Calculated properties

We ran r2SCAN+rVV10 on the Wulff shape of rock salt (Fm-3m) MgO (with water at a chemical potential of -1.5 eV from a free molecule's energy at 0 K, built from the faces (100), (110), (210)) (remark: not checked against measurements) and found that its area share of the (100) faces is 61 %, its area share of the (110) faces is 0.0 % and its area share of the (210) faces is 39 %.